trigonal zirconium diselenide (0001) grown on orthorhombic molybdenum trioxide (100)
functional: r2SCAN+rVV10 with HSE06 band edges
ΔEv (ZrSe2 relative to MoO3): 3.01 eV
ΔEc (ZrSe2 relative to MoO3): 0.656 eV

cubic barium fluoride (111) grown on monoclinic yttrium tantalate (001), coincidence cell 2
functional: r2SCAN+rVV10 with HSE06 band edges
ΔEv (BaF2 relative to YTaO4): -1.88 eV
ΔEc (BaF2 relative to YTaO4): 1.33 eV

cubic barium zirconate (110) grown on orthorhombic magnesium heptaboride (010)
functional: r2SCAN+rVV10 with HSE06 band edges
ΔEv (BaZrO3 relative to MgB7): -3.45 eV
ΔEc (BaZrO3 relative to MgB7): -0.925 eV

rock-salt potassium fluoride (100) grown on scheelite-type SrZnF4 (001)
functional: r2SCAN+rVV10 with HSE06 band edges
ΔEv (KF relative to SrZnF4): 0.391 eV
ΔEc (KF relative to SrZnF4): 1.13 eV

P63/m Si3N4(10-10) on C2/m MnPS3(001)
functional: r2SCAN+rVV10 with HSE06 band edges
ΔEv (Si3N4 relative to MnPS3): 0.296 eV
ΔEc (Si3N4 relative to MnPS3): 3.10 eV

tetragonal tungsten trioxide (001) grown on fluorite-type mercuric fluoride (100)
functional: r2SCAN+rVV10 with HSE06 band edges
ΔEv (WO3 relative to HgF2): 0.798 eV
ΔEc (WO3 relative to HgF2): -0.0224 eV

cubic indium arsenide (110) grown on cubic zinc gallate (110)
functional: r2SCAN+rVV10 with HSE06 band edges
ΔEv (InAs relative to ZnGa2O4): 2.95 eV
ΔEc (InAs relative to ZnGa2O4): -1.18 eV

rock-salt lithium fluoride (100) grown on cubic cadmium telluride (110), coincidence cell 2
functional: r2SCAN+rVV10 with HSE06 band edges
ΔEv (LiF relative to CdTe): -4.04 eV
ΔEc (LiF relative to CdTe): 6.52 eV

cubic strontium fluoride (110) grown on orthorhombic calcium orthostannate (010)
functional: r2SCAN+rVV10 with HSE06 band edges
ΔEv (SrF2 relative to Ca2SnO4): -2.64 eV
ΔEc (SrF2 relative to Ca2SnO4): 1.96 eV

titanium dioxide (100) (P42/mnm) grown on cubic iron monosilicide (100)
functional: r2SCAN+rVV10 with HSE06 band edges
ΔEv (TiO2 relative to FeSi): -2.37 eV
ΔEc (TiO2 relative to FeSi): -0.454 eV

P3221 SiO2(10-10) on P63mc BeO(0001)B, fit 3
functional: r2SCAN+rVV10 with HSE06 band edges
ΔEv (SiO2 relative to BeO): -0.618 eV
ΔEc (SiO2 relative to BeO): -2.35 eV

tetragonal barium titanate (100) grown on cubic barium stannate (100)
functional: r2SCAN+rVV10 with HSE06 band edges
ΔEv (BaTiO3 relative to BaSnO3): 0.325 eV
ΔEc (BaTiO3 relative to BaSnO3): 1.02 eV